Calculated properties

PET-OMat-S (machine-learned potential) gives rock-salt TiN (110) [Fm$\bar{3}$m, No. 225] (t$_{film}$ = 7.5 Å) a surface energy γ of 2.67 J m⁻². DFT (PBE) gives Zn at the Ni position (ZnNi) in NiSi [Pmmn, No. 59] (1/16 substitution) (remark: doubtful: it includes the strain energy of another functional's geometry) a substitution energy E$_{sub}$ of 2.30 eV. DFT (PBEsol) predicts that MgZrRuIn (110) [P4mm, No. 99] (t$_{film}$ = 6.9 Å) has a density of states within about 0.2 eV of the Fermi energy of 0.788 states/eV per atom. BLYP predicts that NbW (010) [Cmmm, No. 65] (t$_{film}$ = 4.6 Å) has a calculated bandgap energy of 0.00 eV.